DFT results

With r2SCAN+rVV10, we obtain for SiH(NMe2)3 adsorbed on fluorinated bixbyite In2O3(111), with 3.4 bridging F per nm² (coverage 0.56 per nm², intact) (remark: at best metastable, as a reacted form is lower in r2SCAN+rVV10; a bond of the surface opens) a shortest bond length between an N atom of the adsorbate and an In atom of the surface of 2.33 Å, a shortest bond length between an Si atom of the adsorbate and an F atom of the surface of 1.79 Å, a largest Si-N bond length change upon adsorption of 0.162 Å, a largest C-N bond length change upon adsorption of 0.046 Å and a largest Si-H bond length change upon adsorption of 0.019 Å.